DFT-r2SCAN gives AlCu2SrS4 in I-42m, no. 121 a nearest-neighbour bond length d(Al–S) of 2.25 Å, a nearest-neighbour bond length d(Cu–S) of 2.37 Å and a nearest-neighbour bond length d(Sr–S) of 2.99 Å.
DFT-r2SCAN predicts that NbMg2N3 in C2/c, no. 15 has a r2SCAN gap without SOC of 1.67 eV.
DFT-r2SCAN gives PbK2O3 in Cmc21, no. 36 a K 3p PDOS per atom integrated over occupied states of 6.0, a K 3p-band center vs. VBM (occupied states) of -11.81 eV, a Pb 6s PDOS per atom integrated over occupied states of 1.0, a Pb 6s-band center vs. VBM (occupied states) of -6.21 eV, a Pb 6p PDOS per atom integrated over occupied states of 1.0 and a Pb 6p-band center vs. VBM (occupied states) of -2.36 eV.
r2SCAN+rVV10 predicts that C2H8N8O6Sr in C2/c, no. 15 has a bulk modulus of 37 GPa.